Calculated properties

Within PBE, cubic VGe3 (space group Pm-3n, no. 223) (under uniaxial strain of +1.5% in the [111] direction) is found to have a DOS near E_F (about ±0.2 eV) of 0.544 states/eV per atom and a largest local spin magnetic moment μ_spin of 1.390 Bohr magnetons.

orthorhombic Mg6SeTe5 (space group Cmmm, no. 65) (ε_biax = +2.4% in the (001) plane, all other strains zero) was studied in r2SCAN, where its lowest optical phonon frequency at Γ (imaginary shown as negative) equals -96.83 cm-1.

hexagonal MoMnN2 (space group P-6m2, no. 187) (biaxial ε_∥ = +2%, (11-20) plane) was studied in SevenNet-l3i5 (machine-learned potential), where its strain energy equals 12.05 meV per atom and its avg. in-plane stress (+ = tension) equals 9.711 GPa.

Within PBE, perovskite CdCsF3 (remark: doubtful) is found to have a directionally averaged hole effective mass (harmonic mean) of 1.124 m_e.

Within PBE0@PBE, LuGaO3 (space group P63/mmc) (-3.6% uniaxial strain along [1-100], other dimensions held) is found to have a calculated bandgap of 5.5 eV.

Within SevenNet-l3i5 (machine-learned potential), rhombohedral InScO3 (space group R32, no. 155) is found to have a lowest optical phonon frequency at Γ (imaginary shown as negative) of 148.7 cm-1.

rhombohedral Ta4ZrC5 (space group R-3m, no. 166) was studied in PBEsol, where its cell volume per atom equals 11 Å^3/atom.

In2PSb (space group R3m) was studied in PBEsol, where its cell volume per atom equals 30 Å^3/atom.

Within PBEsol, monoclinic ordered Hf0.5Ti0.5N (space group C2, no. 5) (biaxial ε_∥ = +1.2%, (001) plane) is found to have a lattice constant a of 5.421 Å, a lattice parameter b of 9.389 Å, a unit cell dimension c of 5.313 Å, a ρ_calc of 9.962 g/cm^3, an average nearest-neighbour interatomic distance of 2.160 Å and a shortest Hf–X distance (X in the first shell) of 2.183 Å.

Within SevenNet-l3i5 (machine-learned potential), orthorhombic Co2Ru2TiTa (space group Imm2, no. 44) (biaxial ε_∥ = -4.5%, (010) plane) is found to have a strain energy of 49.43 meV per atom and an avg. in-plane stress (+ = tension) of -13.14 GPa.

trigonal Hf2ZrSSe5 (space group P3m1, no. 156) was studied in rVV10, where its lowest optical phonon frequency at Γ (imaginary shown as negative) equals 18.35 cm-1.

Experiment gives unstrained CuLaOSe (P4/nmm) a band gap of 2.8 eV (direct). Within PBE, tetragonal CuLaOSe (space group P4/nmm, no. 129) (ε_biax = +2% in the (001) plane, all other strains zero) is found to have a calculated min. direct gap of 1.322 eV.